First-principles data

When Pb3S2Se (Immm, orthorhombic) is calculated with MS1, the volume is 27.6 Å3/atom. We ran r2SCAN on PdSrP (P-6m2, hexagonal) and found that its density of states within about 0.2 eV of the Fermi energy is 0.430 states/eV per atom, its Fermi-surface average of v_F is 6.210 10⁵ m/s, its ħω_p (directional average) is 4.943 eV, its Drude ħω_p (ab-plane component) is 5.952 eV, its c-axis unscreened plasma energy is 1.560 eV and its directionally averaged resistivity–mean free path product is 15.73 10⁻¹⁶ Ω m². We ran HSE12 on Ni7Ge (Fm-3m, cubic) and found that its net magnetization is 0.69 μB/atom. When Mg2SiSn (I4/mmm) is calculated with r2SCAN, the formation energy per atom is 0.08 eV atom⁻¹.